DFT results

When 3C-metallic silver(110) surface (film thickness 8.6 Å) is calculated with rev-vdW-DF2 (remark: doubtful: it includes the strain energy of another functional's geometry), the surface energy σ is 1.2 J m⁻². In experiments on Ag (Fm-3m), the mean surface energy is 1.14 J/m² (crystal-vapor).

We ran r2SCAN+D3(BJ) on orthorhombic Ga3P2As(110) surface [Cmc2_1] (film thickness 11.4 Å) (remark: doubtful: it includes the strain energy of another functional's geometry) and found that its surface energy σ is 0.9 J m⁻².

When CsCl-type SiRu(110) surface [Pm-3m] (film thickness 10.3 Å) is calculated with PBEsol, the surface energy σ is 1.9 J m⁻².

We ran AM05 on orthorhombic SrCu2O3(100) surface [Pmmn] (film thickness 3.9 Å) (remark: doubtful: it includes the strain energy of another functional's geometry) and found that its surface energy σ is 1.0 J m⁻².

We ran LDA on C54 titanium digermanide(010) surface [Fddd] (film thickness 6.4 Å) (remark: doubtful: it includes the strain energy of another functional's geometry) and found that its surface energy σ is 1.5 J m⁻².

We ran WC on orthorhombic Fe3NiP2(100) surface [Pmn2_1] (film thickness 7.0 Å) (remark: doubtful: it includes the strain energy of another functional's geometry) and found that its surface energy σ is 2.5 J m⁻².

We ran PET-OMat-S (machine-learned potential) on the (11-20) surface of rhombohedral CdGeP2 (cadmium germanium diphosphide) [R3m] (film thickness 8.0 Å) and found that its surface energy σ is 0.3 J m⁻².

We ran PET-MAD-S 1.6 (machine-learned potential) on the (100) surface of Ca4P2O [I4/mmm] (6.8 Å film) and found that its surface energy σ is 1.1 J m⁻².

We ran PBEsol on ζ-Nb4C3(11-20) surface (film thickness 6.2 Å) and found that its surface energy σ is 3.5 J m⁻².

When orthorhombic Na3PN2O6(010) surface [Imm2] (film thickness 10.5 Å) is calculated with SevenNet-l3i5 (machine-learned potential), the surface energy σ is 0.2 J m⁻².

We ran SevenNet-0 (machine-learned potential) on rock-salt lanthanum monotelluride(001) surface (film thickness 6.4 Å) and found that its surface energy σ is 0.2 J m⁻².

When the (110) surface of tetragonal WGe2 (tungsten digermanide) [I4/mmm] (film thickness 9.4 Å) is calculated with LDA (remark: doubtful: it includes the strain energy of another functional's geometry), the surface energy σ is 2.0 J m⁻².

When the (11-20) surface of B2NP [P3m1] (5.8 Å film) is calculated with PBE, the surface energy σ is -0.5 J m⁻².

When rhombohedral InGaO3(0001) surface [R-3] (film thickness 4.7 Å) is calculated with PBE (remark: doubtful: it includes the strain energy of another functional's geometry), the surface energy σ is 1.2 J m⁻².

We ran PBE on WC-type tantalum(IV) carbide(11-20) surface (film thickness 7.6 Å) (remark: doubtful: it includes the strain energy of another functional's geometry) and found that its surface energy σ is 2.6 J m⁻². Measurements on TaC (phase not stated) find a mean surface energy of 1.29 J/m² (1373 K).

When rhombohedral ordered Mg0.5Zn0.5O(11-20) surface [R-3m] (film thickness 9.1 Å) is calculated with PW91 (remark: doubtful: it includes the strain energy of another functional's geometry), the surface energy σ is 1.7 J m⁻².

We ran PBEsol on beta-trisilicon tetranitride(0001) surface (film thickness 5.8 Å) and found that its surface energy σ is 2.8 J m⁻². In the lab, Si3N4 (phase not stated) shows a mean surface energy of 1.8 J/m² (clean powder surface).

When the (11-20) surface of rhombohedral Ba2N (dibarium nitride) [R-3m] (film thickness 4.0 Å) is calculated with r2SCAN+D3(BJ)+SOC (remark: doubtful: it includes the strain energy of another functional's geometry), the surface energy σ is 0.3 J m⁻².

We ran PET-OMAD-S (machine-learned potential) on hexagonal CrMo3C2N2(11-20) surface [P-6m2] (film thickness 4.2 Å) and found that its surface energy σ is 2.9 J m⁻².

We ran LDA on hexagonal tungsten mononitride(11-20) surface [P-6m2] (film thickness 10.0 Å) (remark: doubtful: it includes the strain energy of another functional's geometry) and found that its surface energy σ is 2.3 J m⁻².

When pyrite-type palladium diselenide(100) surface (film thickness 9.3 Å) is calculated with PET-OMat-S (machine-learned potential), the surface energy σ is 0.2 J m⁻².

When tetragonal SrCo2P2(101) surface [I4/mmm] (film thickness 10.6 Å) is calculated with PET-OMat-S (machine-learned potential), the surface energy σ is 1.1 J m⁻².

We ran r2SCAN on monoclinic ordered NbAs0.5P0.5(010) surface [Pc] (film thickness 14.3 Å) (remark: doubtful: it includes the strain energy of another functional's geometry) and found that its surface energy σ is 2.0 J m⁻².

When the (100) surface of orthorhombic SiO2 (silicon(IV) oxide) [Pna2_1] (film thickness 10.2 Å) is calculated with r2SCAN (remark: doubtful: it includes the strain energy of another functional's geometry), the surface energy σ is 2.2 J m⁻². Experimentally, SiO2 (phase not stated) has a mean surface energy of 0.287 J/m² (surface free energy in vacuo).

We ran PET-OMAD-S (machine-learned potential) on orthorhombic IrPtSi2(010) surface [Pmc2_1] (film thickness 18.2 Å) and found that its surface energy σ is 2.4 J m⁻².

We ran PBE on rutile vanadium(IV) oxide(001) surface [P4_2/mnm] (film thickness 5.7 Å) and found that its surface energy σ is 1.0 J m⁻².

When w-indium mononitride(10-10) surface (film thickness 9.2 Å) is calculated with r2SCAN+rVV10 (remark: doubtful: it includes the strain energy of another functional's geometry), the surface energy σ is 1.6 J m⁻².

We ran r2SCAN on rhombohedral CoAg(10-10) surface [R-3m] (film thickness 3.9 Å) (remark: doubtful: it includes the strain energy of another functional's geometry) and found that its surface energy σ is 1.3 J m⁻².

When rhombohedral ZrSiC2(11-20) surface [R3m] (film thickness 4.9 Å) is calculated with PBE (remark: doubtful: it includes the strain energy of another functional's geometry), the surface energy σ is 1.7 J m⁻².

When zinc-blende boron monophosphide(110) surface [F-43m] (film thickness 11.3 Å) is calculated with PBEsol (remark: doubtful: it includes the strain energy of another functional's geometry), the surface energy σ is 2.2 J m⁻².

When rhombohedral Al2CS(11-20) surface [R3m] (film thickness 10.4 Å) is calculated with r2SCAN, the surface energy σ is 1.3 J m⁻².

We ran PET-OMAD-S (machine-learned potential) on the (11-20) surface of Li5In4 [P-3m1] (7.1 Å film) and found that its surface energy σ is 0.6 J m⁻².